First-principles data

mBEEF run on Zn7HgS8 in P3m1 finished: calculated widest DOS gap near the Fermi level EF = 1.608 eV, calculated HOMO-LUMO gap = 1.608 eV
DFT-r2SCAN run on AuCuCs2Cl6 in I4/mmm finished: calculated widest DOS gap near the Fermi level EF = 2.119 eV, calculated HOMO-LUMO gap = 0.488 eV
LC-ωPBE run on Ga3In4P3As4 in Cm finished: calculated widest DOS gap near the Fermi level EF = 5.423 eV, calculated HOMO-LUMO gap = 5.423 eV
DD-r2SCANH run on FeTl2LiF6 in Fm-3m finished: calculated widest DOS gap near the Fermi level EF = 5.029 eV, calculated HOMO-LUMO gap = 5.029 eV, maximum local spin moment = 4.347 Bohr magnetons
DFT-HSE06 run on Mo2SSeTe2 in Pm, S_Mo^{0} defect (next to 1 S, 1 Se and 4 Te), calculated in a cell of 36 atoms (remark: doubtful) finished: calculated widest DOS gap near the Fermi level EF = 0.446 eV
DFT-HSE06 run on FeCsCl4 in Pnma, V_Fe^{0} defect, calculated in a cell of 24 atoms (remark: doubtful: the moment doesn't fit the electron count, so bands are partly filled on this k-mesh) finished: calculated widest DOS gap near the Fermi level EF = 1.498 eV, calculated HOMO-LUMO gap = 0.000 eV, total magnetic moment per cell = 15 Bohr magnetons, maximum local spin moment = 3.890 Bohr magnetons
DFT-HSE06 run on ZrVO4 in C2/m, neutral Ar interstitial, 36-atom cell finished: calculated widest DOS gap near the Fermi level EF = 3.044 eV, calculated HOMO-LUMO gap = 3.044 eV, total magnetic moment per cell = 6 Bohr magnetons, maximum local spin moment = 0.794 Bohr magnetons
DFT-r2SCAN run on double perovskite La2MgGeO6, Al_Ge defect, substitution level 1/4 finished: calculated widest DOS gap near the Fermi level EF = 4.821 eV, calculated HOMO-LUMO gap = 0.000 eV